Simulation summary

*CH4 → *CH3 + *H over Pt(111) | harmonic transition-state theory on RPBE//rev-vdW-DF2 (remark: the reactant is unbound in this method, so this means little) | base-10 logarithm of the forward reaction rate constant in s⁻¹ at 200 °C: 1.9 | base-10 logarithm of the forward reaction rate constant in s⁻¹ at 300 °C: 3.5 | base-10 logarithm of the forward reaction rate constant in s⁻¹ at 400 °C: 4.7
Si2H6 adsorbed on bare Rh(111), coverage 1.01 per nm², reacted: split into Si2H2 (on Rh) and 4 × H (on Rh), 4 Si-H bonds opened | rev-vdW-DF2 (remark: the same calculation in r2SCAN+rVV10 missed its lab check) | reactive adsorption energy E_ads vs. gas-phase adsorbate (more negative = stronger binding): -5.91 eV
bare Ru(0001) surface, Cl atom (in Cl4Ta; bonded to Ta) of the adsorbed product of the step TaCl5 → TaCl4* + Cl*, coverage 0.99 × 10¹⁴ cm⁻² | RPBE ΔSCF on r2SCAN+rVV10 geometries (remark: its lab check passed, but had no case like this; the product may have lower forms) | Fermi-referenced Cl 2p3/2 XPS binding energy calibrated to a single measured peak: 198.52 eV
monoclinic HfO2, W on the Hf site (WHf), charge 0, spin 1, about C1 symmetry, nucleus: O with 1 W at 2.14 Å and 3 Hf at 2.16 to 2.24 Å, 2.14 Å from the atom with the most spin | HSE06 | ¹⁷O A_iso: 0.87 MHz | A_dip(¹⁷O) (A∥ = A_iso + 2A_dip): 2.17 MHz | ¹⁷O NQCC: -1.98 MHz | quadrupolar asymmetry parameter η_Q: 0.30 | N↑ − N↓ in the atom's Voronoi cell: 0.062 electrons | atomic p spin population ρ_p (PAW sphere): 0.015 electrons
the gas-phase reaction SiMe3(OMe) + H2O → SiMe3(OH) + MeOH | r2SCAN-D4//PBE0-D3(BJ) (remark: not checked against measurements; the barrier from the reactants' complex may be much higher) | one-step barrier height in enthalpy at 298 K with respect to the free reactants: 112.6 kJ/mol
β-Si3N4(0001) surface terminated with 6.0 NH2 and 6.0 NH per nm², band of the antisymmetric N-H stretch of weakly hydrogen-bonded NH2 bonded to Si (one mode per cell) at the reacting site after the step N-MoCl4* + NH3 → N-MoCl3(NH2)* + HCl (earlier: MoCl5 binds at N-H and loses Cl as HCl; one surface proton had also moved), lateral cell size 1.5 nm² | PBEsol (remark: the product may have lower forms) | mean bond length ⟨r⟩ of the stretching bonds: 1.026 Å
isolated neutral Cr–Ba atom pair, lowest state found, E(AB) − E(A) − E(B) | scalar-relativistic ωB97M-V (remark: not checked against measurements) | energy relative to the separated atoms at R = 1.3 Å: 44.91 eV | energy relative to the separated atoms at R = 1.4 Å: 29.43 eV | energy relative to the separated atoms at R = 1.5 Å: 19.34 eV | energy relative to the separated atoms at R = 1.6 Å: 12.74 eV | energy relative to the separated atoms at R = 1.8 Å: 5.756 eV | energy relative to the separated atoms at R = 2 Å: 2.825 eV
short-circuited TiN(111)/Al0.67Sc0.33N(0001)/TiN(111) capacitor with a wurtzite film and Ti-terminated electrodes, 8 cation planes thick, ordered alloy with zigzag chains of the rarer cation, rock-salt TiN strained to fit the film, abrupt single-domain model, with 1 N added for each outermost cation at its top interface, at the bottom electrode | PBEsol on r2SCAN+rVV10 geometries (remark: the same calculation in r2SCAN+rVV10 missed its lab check; the electrode is strained by up to 5.6%; an electrode reconstructed; includes any change in the interface's bonding) | Φ_n(P away from electrode) − Φ_n(P toward electrode): -0.86 eV
HfF4(100) surface, reaction Hf* + 4 F* + 3 SiBr4(g) → Hf vacancy + HfFBr3(g) + 3 SiFBr3(g) at a top Hf atom (originally bonded to 6 F), lateral cell area of 1.52 nm² | HSE06-D3(BJ)//r2SCAN+rVV10 (remark: r2SCAN+rVV10 missed its lab check on which materials etch) | overall reaction energy per removed atom: 2.33 eV
*AlH2Cl → *AlH2 + *Cl over Ir(111) | RPBE//rev-vdW-DF2 (remark: a bond is so stretched that an adsorbate may be little more than its pieces; the barrier may be far too high, as the path may not begin at the reactant's lowest pose) | activation barrier relative to the adsorbed reactant: 1.59 eV
LiNi2P2 [I4/mmm], r2SCAN structure | HSE06 + Boltzmann transport with a constant relaxation time (remark: the same calculation in r2SCAN missed its lab check on Hall coefficients for a constant mean free path; a component's sign depends on the scattering that is assumed) | ordinary Hall coefficient R_0 at 295 K in a weak field parallel to a (negative for electron-like carriers): -1.28 ×10⁻¹⁰ m³/C | initial slope dρ_H/dB of the ordinary Hall resistivity at 295 K for B ∥ c (negative if electron-like): -0.056 ×10⁻¹⁰ m³/C | orientation-averaged normal Hall coefficient at 295 K (low field, negative for n-type conduction): -0.873 ×10⁻¹⁰ m³/C
pristine Mo(110), reaction MoCl5 → MoCl5* (between the inhibitors) at a full inhibitor layer of butanal (bound by butanal → C4H7O* + ½ H2; 5.9 per nm²), less one molecule per cell,, at a gas pressure of 10 Pa, in a 1.54 nm² simulation cell | transition-state theory on optB88-vdW//r2SCAN+rVV10 (remark: not checked against measurements; each molecule is taken to wait as the bound ion; from a constrained structure, not a true saddle; other bonds change too; the adsorbed precursor is ionized, so this holds only at about one per cell; the inhibitors move aside, over an unknown barrier; the product can fall back, so it assumes a further step that takes 1 s; the top may be a constrained point on the way into the layer; with estimated vibrations) | log10 of the site-normalized net reaction rate in s⁻¹ at 250 °C, with competing channels neglected: -1.9 | log10 of the site-normalized net reaction rate in s⁻¹ at 400 °C, with competing channels neglected: -3.1 | log10 of the site-normalized net reaction rate in s⁻¹ at 550 °C, with competing channels neglected: -5.1
aqueous cleavage of the Si-O bond of SiF3-OSO2OH (a cluster model of SiO2 in sulfuric acid) by water, in neat water with 3 additional explicit waters, associative route | r2SCAN-D4/SMD//B3LYP-D4 (remark: this method missed its lab check) | Gibbs free energy of the product complex relative to the separated reactants at 25 °C: -80.3 kJ/mol
single Ag adatom on bare wurtzite ZnO(10-10), no reaction with the surface | HSE06+D3(BJ)//r2SCAN+rVV10 (remark: the same calculation in r2SCAN+rVV10 missed its lab check) | binding energy relative to the free atom (positive = bound): 1.13 eV
dissociative electron capture by gaseous SbCl3(PH3) to give SbCl2(PH3) + Cl⁻ | CCSD(T)//ωB97X-D3(BJ) (remark: not checked against measurements) | reaction threshold energy from thermochemistry at 0 K: -0.16 eV
ZB AsIn, Fe on the In site (FeIn), neutral defect with 5 unpaired electrons, concentration 1 × 10²⁰ cm⁻³ | r2SCAN + T-matrix and Boltzmann transport (remark: this method missed its lab check; leaves out scattering by the defect's spin or reorientation; the host's gap nearly or wholly closes in this functional) | LTC at room temperature with the defect modelled solely by its mass difference ΔM: 21.0 W m⁻¹ K⁻¹ | lattice thermal conductivity κ_L at room temperature including only the force-constant perturbation of the defect: 20.7 W m⁻¹ K⁻¹
3C-SiC crystal (F-43m) with 1.5×10²¹ indium atoms per cubic centimeter incorporated on 3.12% of its carbon sites, without spin-orbit coupling, periodic arrangement of neutral dopant atoms, undoped bulk r2SCAN cell dimensions | HSE06 on r2SCAN geometries (remark: not checked against measurements) | calculated mean energy of the second-lowest majority-spin impurity band in the gap (above the valence band edge): 1.78 eV | calculated bottom of the second-lowest majority-spin impurity band in the gap (above the valence band edge): 1.60 eV | calculated top of the second-lowest majority-spin impurity band in the gap (above the valence band edge): 1.94 eV | filling of the second-lowest majority-spin impurity band in the gap: 100 % | share on In of the second-lowest majority-spin impurity band in the gap: 30 % | share of the second-lowest majority-spin intragap impurity band carried by the host atoms adjacent to the In dopant: 25 %
Si3N4/GaN structure with polar interfaces, N atom (bonded to 1 H at 1.02 Å and 2 Si at 1.77 to 1.80 Å; 1.8 Å into the amorphous Si3N4 from the interface at the N face (000-1) of GaN) in a stack | HSE06 ΔSCF (remark: atoms' shifts narrowly missed their lab check; one small model of the interface; includes this model's interface dipole) | N 1s chemical shift from the average binding energy in the bulk-like region of the GaN: 0.76 eV
gaseous Ti(C14H18Si2)(NEt2)2 (C14H18Si2 has SMILES C[Si]1(C)c2ccc[c-]2[Si](C)(C)c2ccc[c-]21), from the crystal with space group P21/c, 4 formula units per primitive cell, hypothetical packing copied from the Zr analogue | r2SCAN on an unrelaxed geometry taken from a crystal | energy of the S = 1 state relative to the S = 0 state: 157 kJ/mol
gaseous Al(CH3CH(CH2)CH3)Br2 | PBE0-D3(BJ) | molecular dipole moment: 2.40 D | HOMO energy (E_HOMO): -8.05 eV | calculated HOMO-LUMO gap (E_LUMO − E_HOMO): 7.01 eV | zero-point energy, E_ZPE: 324.7 kJ/mol | standard entropy S° at 298 K: 442 J/(mol K)
a-InGaO (In:Ga = 1:5), O atom (bonded to 3 Ga; 3.75 Å from the defect) at interstitial H (charge -1; as a hydroxyl; nearest metals Ga at 2.3 Å, Ga at 2.4 Å, In at 2.6 Å, Ga at 2.8 Å and Ga at 3.0 Å) | HSE06 on r2SCAN geometries (remark: such values missed their lab check; a learned potential made the glass; metals trap two of the electrons, and in HSE06 such forms are almost never as stable as charge +1) | C_Q (e²qQ/h) of ¹⁷O: 5.77 MHz
*SiH4 → *SiH3 + *H over W(110) | RPBE//rev-vdW-DF2 (remark: not checked against measurements) | reaction energy relative to isolated adsorbed species, without coadsorbate interactions: -0.36 eV
gas-phase reaction AlH2Br → AlH + HBr | optB88-vdW//PBE0-D3(BJ) (remark: the same calculation in ωB97M-V missed its lab check) | reaction enthalpy Δ_rH at T = 298 K: 265.9 kJ/mol
gas-phase ligand exchange Ru(EtCp)2 + AlCl3 → Ru(EtCp)Cl + Al(EtCp)Cl2 | r2SCAN-D4//ωB97X-D3(BJ) (remark: not checked against measurements) | enthalpy change of the reaction at 298 K: 228.1 kJ/mol
gas-phase reaction P(NEtMe)3 → PH(NEtMe)2 + MeN=CHMe | ωB97M(2)//PBE0-D3(BJ) (remark: not checked against measurements) | reaction enthalpy ΔH_r at T = 298 K: 94.8 kJ/mol
the gas-phase dissociative electron attachment e⁻ + SbI → Sb⁻ + I | B2GP-PLYP-D3(BJ)//ωB97X-D3(BJ) (remark: not checked against measurements) | reaction threshold energy from thermochemistry at 0 K: 1.12 eV
NbOI2-type NbOBr2 monolayer, at +4% strain along the metal-oxygen chain axis with the other axis held, relaxed from a polar start | r²SCAN (remark: the same calculation in r2SCAN+rVV10 missed its lab check) | polar displacement of the metals along the metal-oxygen chain axis: 0.249 Å
clean AlN(10-10) surface, reaction Ge (adatom) + Al (top layer) → Ge (top layer) + Al (adatom) (an adatom's exchange into the top layer), 1.23 nm² slab cell | ωB97M-V//r2SCAN+rVV10 (remark: not checked against measurements) | forward reaction barrier, E_a,fwd: 2.64 eV | backward reaction barrier: 1.57 eV
SeZn [F-43m, #216], (110) antiphase boundary, laterally displaced from the ideal structure | r²SCAN | excess volume per unit fault area, ΔV/A: 0.153 Å
Si2V [P6222, #180], substitutional N (N_Si) in the off-centre configuration | r²SCAN (remark: not checked against measurements) | ΔE_f relative to the most stable N site (V-rich limit set by E_f = 0 for a native defect): 0.08 eV | ΔE_f relative to the most stable N site (Si-rich limit set by E_f = 0 for a native defect): 2.52 eV | E_f − E_f,min for N sites at mid-range chemical potentials: 0.96 eV
amorphous Al2O3 with 7.2 OH per 100 Å² of surface, reaction MoF6 → MoF5* + F* at a full inhibitor layer of acetic acid (bound by AcOH + OH* → C2H3O2* + H2O; 5.4 per nm²), less one molecule per cell,, lateral cell area: 1.11 nm² | r2SCAN+rVV10 (remark: not checked against measurements; one patch of a glass that a learned potential made; the reference layer relaxed to a lower form; the slab has a lower form) | apparent barrier (transition state vs. separated reactants): 0.90 eV | activation energy from the adsorbed state: 1.46 eV | E_TS(inhibited) − E_TS(uninhibited), each at its best site: 2.70 eV
CoSi [P213], Fe on Si's site | PBEsol | local magnetic moment of the Fe defect atom, positive when parallel to the cell's total moment: 2.71 μB